Calculated properties

Calculations on Ca3SbTe (Cmce) with r²SCAN+rVV10 yield an elastic modulus c44 of 27.9 GPa, an elastic modulus c55 of 29.4 GPa and an elastic modulus c66 of 24.9 GPa. With r²SCAN+rVV10 shifted to the HSE06 gap, we obtain for ZrSnSe2S2 (Pmn21) a refractive index n_a at 589 nm of 3.77, a real part of the refractive index for E ∥ b at 589 nm of 3.62 and a n_c(589 nm) of 2.97. Calculations on VTl2RbBr8 (P2/m) with r²SCAN+rVV10 yield a computed lowest direct bandgap of 0.08 eV and a computed electronic band gap E_g with SOC included of 0.06 eV. Calculations on Sn2CuPtY (I-4m2) with r2SCAN yield a principal EFG component V_zz at the Y site of 0.42 ×10²¹ V/m², a η_Q(Y) of 0.00, a principal EFG component V_zz at the Cu site of 0.27 ×10²¹ V/m², a η_Q(Cu) of 0.00, a Cu quadrupolar coupling magnitude of 1.43 MHz and a highest Cu NQR frequency of 0.717 MHz. Calculations on C10H10FNO3S (P-1) with r²SCAN+rVV10 yield a computed E_g of 1.67 eV. Calculations on InMgY (P63/mmc) with r2SCAN yield a ΔH_f of -0.46 eV atom⁻¹. Calculations on CoLi3Na3F8 (C2/m) with r²SCAN+U yield a computed lowest direct bandgap of 3.91 eV. With r2SCAN, we obtain for Fe4HfSc (F-43m) an electronic DOS at the Fermi energy of 0.35 per eV per atom. Calculations on GaAcSe2 (P21/m) with r2SCAN yield a non-SOC r2SCAN band gap of 2.08 eV. With r2SCAN, we obtain for Y2Ir2Ga3 (C2/m) a σ_abs/V for a small spherical nanoparticle in water at λ = 400–700 nm of 16 μm²/μm³ and a σ_abs/V for a small spherical nanoparticle in water at λ = 700–1350 nm of 6.0 μm²/μm³. Calculations on Ru2PrSi2 (I4/mmm) with r2SCAN yield an interband contribution to ε_2 at 0.5 eV of 33, an interband contribution to ε_2 at 0.75 eV of 29, an interband contribution to ε_2 at 1 eV of 16, an interband contribution to ε_2 at 1.25 eV of 12, an interband contribution to ε_2 at 1.5 eV of 11 and an interband contribution to ε_2 at 2 eV of 17. Calculations on ZnAu5Pd6 (Cmmm) with r2SCAN yield a compression modulus of 163 GPa.